Relaxed structures from a DFT study of HN(CH3)2 adsorbed on Al/Ru-terminated RuAl(110)

They can include metastable forms and reference structures, such as a clean host or a free molecule. Learned potentials proposed many of the starting structures, and made any amorphous part.

A slab (Al32C2H7NRu32), relaxed in rev-vdW-DF2 with the first 32 atoms held:
74
Lattice="10.3674 0 0 -3.4558 9.7744 0 0 0 22.5" pbc="T T F"
Ru 0.864 1.222 6
Al 3.456 1.222 6
Ru 6.048 1.222 6
Al 8.639 1.222 6
Al 0 3.665 6
Ru 2.592 3.665 6
Al 5.184 3.665 6
Ru 7.776 3.665 6
Ru -0.864 6.109 6
Al 1.728 6.109 6
Ru 4.32 6.109 6
Al 6.912 6.109 6
Al -1.728 8.553 6
Ru 0.864 8.553 6
Al 3.456 8.553 6
Ru 6.048 8.553 6
Al 0 0 8.116
Ru 2.592 0 8.116
Al 5.184 0 8.116
Ru 7.776 0 8.116
Ru -0.864 2.444 8.116
Al 1.728 2.444 8.116
Ru 4.32 2.444 8.116
Al 6.912 2.444 8.116
Al -1.728 4.887 8.116
Ru 0.864 4.887 8.116
Al 3.456 4.887 8.116
Ru 6.048 4.887 8.116
Ru -2.592 7.331 8.116
Al 0 7.331 8.116
Ru 2.592 7.331 8.116
Al 5.184 7.331 8.116
Ru 0.846 1.23 10.208
Al 3.444 1.213 10.212
Ru 6.037 1.23 10.208
Al 8.627 1.206 10.211
Al 0.016 3.691 10.241
Ru 2.592 3.666 10.208
Al 5.189 3.68 10.212
Ru 7.787 3.654 10.21
Ru -0.867 6.111 10.207
Al 1.709 6.086 10.24
Ru 4.306 6.123 10.208
Al 6.904 6.097 10.211
Ru 0.878 8.546 10.21
Ru 6.056 8.546 10.209
Al -1.719 8.564 10.211
Al 3.466 8.57 10.211
Al 5.179 0.008 12.336
Ru 7.775 0.001 12.324
Al 1.725 2.441 12.309
Ru 4.317 2.446 12.29
Al 6.903 2.446 12.336
Ru 9.488 2.421 12.285
Al -1.725 4.891 12.311
Al 3.458 4.89 12.308
Ru 6.05 4.887 12.317
Ru -2.592 7.331 12.289
Al -0.002 7.327 12.311
Al 5.191 7.329 12.337
Ru 2.609 7.352 12.285
Al -3.452 9.768 12.337
Ru -0.863 9.773 12.317
Ru 0.861 4.89 12.467
N 0.946 4.834 14.733
H 1.773 4.232 14.824
H -0.335 3.163 14.964
H 2.139 6.571 14.956
H -1.086 4.747 15.299
H 0.402 6.794 15.297
C -0.172 4.15 15.422
C 1.254 6.11 15.418
H 0.041 4.033 16.5
H 1.435 5.945 16.495

A slab (Al32C2H7NRu32), relaxed in rev-vdW-DF2 with the first 32 atoms held:
74
Lattice="10.3674 0 0 -3.4558 9.7744 0 0 0 22.5" pbc="T T F"
Ru 0.864 1.222 6
Al 3.456 1.222 6
Ru 6.048 1.222 6
Al 8.639 1.222 6
Al 0 3.665 6
Ru 2.592 3.665 6
Al 5.184 3.665 6
Ru 7.776 3.665 6
Ru -0.864 6.109 6
Al 1.728 6.109 6
Ru 4.32 6.109 6
Al 6.912 6.109 6
Al -1.728 8.553 6
Ru 0.864 8.553 6
Al 3.456 8.553 6
Ru 6.048 8.553 6
Al 0 0 8.116
Ru 2.592 0 8.116
Al 5.184 0 8.116
Ru 7.776 0 8.116
Ru -0.864 2.444 8.116
Al 1.728 2.444 8.116
Ru 4.32 2.444 8.116
Al 6.912 2.444 8.116
Al -1.728 4.887 8.116
Ru 0.864 4.887 8.116
Al 3.456 4.887 8.116
Ru 6.048 4.887 8.116
Ru -2.592 7.331 8.116
Al 0 7.331 8.116
Ru 2.592 7.331 8.116
Al 5.184 7.331 8.116
Ru 0.845 1.23 10.207
Al 3.443 1.209 10.211
Ru 6.035 1.231 10.209
Al 8.626 1.202 10.209
Ru 7.79 3.65 10.208
Al 0.019 3.692 10.239
Ru 2.596 3.663 10.211
Al 5.192 3.682 10.211
Ru -0.868 6.112 10.211
Al 1.708 6.08 10.249
Ru 4.305 6.123 10.208
Al 6.904 6.092 10.211
Ru 0.883 8.544 10.207
Ru 6.061 8.544 10.209
Al -1.714 8.566 10.21
Al 3.47 8.573 10.207
Al 5.177 0.011 12.337
Al 1.723 2.44 12.308
Ru 4.318 2.449 12.283
Al 6.905 2.444 12.338
Ru 9.489 2.423 12.283
Al 3.449 4.898 12.312
Ru 6.046 4.886 12.319
Al 8.638 4.881 12.311
Ru -2.586 7.331 12.282
Al 0.014 7.329 12.31
Al 5.198 7.328 12.338
Ru 2.616 7.364 12.284
Al -3.453 9.769 12.337
Ru -0.864 9.772 12.319
Ru 4.319 9.773 12.326
Ru 0.857 4.879 12.487
N 0.938 4.994 14.756
H 1.571 5.801 14.82
H 2.575 3.67 15.031
H -0.738 6.27 15.024
H 0.964 2.96 15.318
H -1.044 4.538 15.319
C 1.581 3.86 15.457
C -0.317 5.351 15.454
H 1.675 4.071 16.537
H -0.134 5.499 16.534

A slab (Al32C2H7NRu32), relaxed in rev-vdW-DF2 with the first 32 atoms held:
74
Lattice="10.3674 0 0 -3.4558 9.7744 0 0 0 22.5" pbc="T T F"
Ru 0.864 1.222 6
Al 3.456 1.222 6
Ru 6.048 1.222 6
Al 8.639 1.222 6
Al 0 3.665 6
Ru 2.592 3.665 6
Al 5.184 3.665 6
Ru 7.776 3.665 6
Ru -0.864 6.109 6
Al 1.728 6.109 6
Ru 4.32 6.109 6
Al 6.912 6.109 6
Al -1.728 8.553 6
Ru 0.864 8.553 6
Al 3.456 8.553 6
Ru 6.048 8.553 6
Al 0 0 8.116
Ru 2.592 0 8.116
Al 5.184 0 8.116
Ru 7.776 0 8.116
Ru -0.864 2.444 8.116
Al 1.728 2.444 8.116
Ru 4.32 2.444 8.116
Al 6.912 2.444 8.116
Al -1.728 4.887 8.116
Ru 0.864 4.887 8.116
Al 3.456 4.887 8.116
Ru 6.048 4.887 8.116
Ru -2.592 7.331 8.116
Al 0 7.331 8.116
Ru 2.592 7.331 8.116
Al 5.184 7.331 8.116
Ru 0.852 1.23 10.209
Al 3.442 1.202 10.207
Ru 6.029 1.23 10.208
Al 8.626 1.209 10.211
Al 0.008 3.682 10.211
Ru 2.606 3.651 10.207
Al 5.204 3.694 10.248
Ru 7.779 3.663 10.21
Ru -0.878 6.124 10.208
Al 1.72 6.092 10.211
Ru 4.316 6.112 10.211
Al 6.893 6.082 10.239
Ru 0.876 8.543 10.209
Ru 6.067 8.544 10.208
Al -1.714 8.572 10.209
Al 3.469 8.565 10.211
Al -0.003 0.005 12.338
Ru 2.593 0.001 12.326
Ru 7.776 0.002 12.319
Al 1.715 2.446 12.337
Ru 4.297 2.409 12.284
Al 6.899 2.446 12.312
Ru 9.498 2.443 12.283
Al -1.726 4.893 12.308
Ru 0.867 4.888 12.319
Al 3.463 4.875 12.31
Al 0.006 7.33 12.337
Ru 2.593 7.325 12.283
Al 5.189 7.334 12.31
Ru -2.577 7.351 12.282
Al 1.735 9.762 12.337
Ru 6.054 4.896 12.486
H 5.413 3.92 14.819
N 5.972 4.779 14.756
H 7.752 3.656 15.03
H 4.224 5.953 15.027
H 7.906 5.409 15.319
H 5.764 6.802 15.322
C 7.253 4.536 15.456
C 5.229 5.851 15.456
H 7.083 4.376 16.536
H 5.15 5.629 16.535

A slab (Al32C2H7NRu32), relaxed in rev-vdW-DF2 with the first 32 atoms held:
74
Lattice="10.3674 0 0 -3.4558 9.7744 0 0 0 22.5" pbc="T T F"
Ru 0.864 1.222 6
Al 3.456 1.222 6
Ru 6.048 1.222 6
Al 8.639 1.222 6
Al 0 3.665 6
Ru 2.592 3.665 6
Al 5.184 3.665 6
Ru 7.776 3.665 6
Ru -0.864 6.109 6
Al 1.728 6.109 6
Ru 4.32 6.109 6
Al 6.912 6.109 6
Al -1.728 8.553 6
Ru 0.864 8.553 6
Al 3.456 8.553 6
Ru 6.048 8.553 6
Al 0 0 8.116
Ru 2.592 0 8.116
Al 5.184 0 8.116
Ru 7.776 0 8.116
Ru -0.864 2.444 8.116
Al 1.728 2.444 8.116
Ru 4.32 2.444 8.116
Al 6.912 2.444 8.116
Al -1.728 4.887 8.116
Ru 0.864 4.887 8.116
Al 3.456 4.887 8.116
Ru 6.048 4.887 8.116
Ru -2.592 7.331 8.116
Al 0 7.331 8.116
Ru 2.592 7.331 8.116
Al 5.184 7.331 8.116
Ru 0.867 1.218 10.204
Al 3.46 1.232 10.202
Al 8.647 1.241 10.198
Al -0.003 3.66 10.217
Ru 2.588 3.67 10.206
Al 5.185 3.661 10.21
Ru 7.772 3.674 10.206
Ru -0.862 6.103 10.207
Al 1.725 6.112 10.207
Ru 4.324 6.105 10.208
Al 6.913 6.117 10.216
Al -1.735 8.539 10.2
Al 3.448 8.54 10.198
Ru 0.865 8.57 10.243
Ru 6.043 8.558 10.206
Ru 6.045 1.202 10.251
Al 0.001 0.004 12.338
Ru 7.796 0.001 12.257
Al 1.716 2.442 12.328
Ru 9.495 2.444 12.318
Ru 4.301 2.459 12.296
Al 6.912 2.461 12.318
Al -1.73 4.889 12.339
Ru 0.86 4.885 12.303
Al 3.455 4.883 12.341
Ru 6.049 4.894 12.305
Ru -2.585 7.335 12.317
Al 0.002 7.322 12.321
Ru 2.616 7.309 12.293
Al 5.196 7.333 12.336
Ru -0.881 9.769 12.266
Al 1.716 9.765 12.528
N 5.414 0.064 14.682
H 6.409 0.342 14.704
H 4.759 2.073 14.783
H 2.44 7.786 14.814
H 3.553 0.849 15.276
C 4.615 1.12 15.332
H 0.783 8.214 15.335
C 1.833 8.534 15.361
H 4.91 1.264 16.386
H 2.178 8.586 16.407

A slab (Al32C2H7NRu32), relaxed in rev-vdW-DF2 with the first 32 atoms held:
74
Lattice="10.3674 0 0 -3.4558 9.7744 0 0 0 22.5" pbc="T T F"
Ru 0.864 1.222 6
Al 3.456 1.222 6
Ru 6.048 1.222 6
Al 8.639 1.222 6
Al 0 3.665 6
Ru 2.592 3.665 6
Al 5.184 3.665 6
Ru 7.776 3.665 6
Ru -0.864 6.109 6
Al 1.728 6.109 6
Ru 4.32 6.109 6
Al 6.912 6.109 6
Al -1.728 8.553 6
Ru 0.864 8.553 6
Al 3.456 8.553 6
Ru 6.048 8.553 6
Al 0 0 8.116
Ru 2.592 0 8.116
Al 5.184 0 8.116
Ru 7.776 0 8.116
Ru -0.864 2.444 8.116
Al 1.728 2.444 8.116
Ru 4.32 2.444 8.116
Al 6.912 2.444 8.116
Al -1.728 4.887 8.116
Ru 0.864 4.887 8.116
Al 3.456 4.887 8.116
Ru 6.048 4.887 8.116
Ru -2.592 7.331 8.116
Al 0 7.331 8.116
Ru 2.592 7.331 8.116
Al 5.184 7.331 8.116
Ru 0.854 1.229 10.209
Al 3.444 1.205 10.211
Ru 6.032 1.23 10.21
Al 8.629 1.212 10.211
Al 0.006 3.679 10.212
Ru 2.605 3.652 10.208
Al 5.202 3.69 10.241
Ru 7.777 3.664 10.207
Ru -0.877 6.121 10.21
Al 1.722 6.095 10.212
Ru 4.318 6.11 10.208
Al 6.894 6.084 10.241
Ru 0.874 8.546 10.208
Ru 6.064 8.545 10.208
Al -1.716 8.569 10.211
Al 3.467 8.563 10.212
Ru 2.592 0.001 12.324
Ru 7.774 0.003 12.317
Al 10.363 0.007 12.337
Al 1.719 2.446 12.337
Ru 4.303 2.422 12.285
Al 6.912 2.449 12.31
Ru 9.502 2.444 12.289
Ru 0.862 4.888 12.317
Al 3.454 4.884 12.309
Al 8.636 4.885 12.311
Al 0.008 7.33 12.336
Ru 2.594 7.329 12.29
Al 5.184 7.334 12.308
Ru -2.578 7.355 12.285
Al 1.732 9.767 12.336
Ru 6.051 4.887 12.467
N 5.978 4.948 14.733
H 5.128 5.516 14.825
H 7.198 6.668 14.947
H 4.853 3.17 14.971
H 6.6 3.011 15.298
H 8.007 5.115 15.294
C 5.725 3.664 15.424
C 7.071 5.679 15.414
H 5.547 3.825 16.503
H 6.855 5.797 16.491
